Calculated properties

At the r²SCAN+rVV10 level, a surface Ti atom (bonded to H and 10 Ti, and to O and C of the adsorbate; 0.1 Å above the adsorbate-free surface's top heavy atom) beside reacted acetylacetone (enol) (split into C5H7O (on Ti), O (on Ti) and H (on Ti)) on bare Ti(0001) (coverage 0.84 per nm²) (remark: other products may be lower) shows a bond length Ti-H of 2.15 Å, a shortest bond length Ti-Ti of 2.77 Å, a longest bond length Ti-Ti of 3.80 Å, a bond length Ti-O (to the adsorbate) of 2.08 Å and a bond length Ti-C (to the adsorbate) of 2.14 Å.
According to r²SCAN+rVV10, a surface Ti atom (bonded to H and 5 N; 0.1 Å above the adsorbate-free surface's top heavy atom; one of 2 alike) beside the adsorbed product of the step B2H6 → H* + B2H5* (B2H6 dissociates at its B-H bond) on bare TiN(100) (coverage 0.86 per nm²) (remark: the product may have lower forms) has a bond length Ti-H of 1.76 Å, a shortest bond length Ti-N of 2.11 Å and a longest bond length Ti-N of 2.22 Å.